DFT results

Q: What does ωB97X-D3(BJ) give for gaseous SeH(NiPr2)⁺ (doublet, cation of: (diisopropylamido)hydridoselenium) (remark: the ion is at best metastable)?
A: The distance from central Se to ligand H is 1.468 Å, the R_Se–N is 1.780 Å and the H–Se–N valence angle is 95 deg.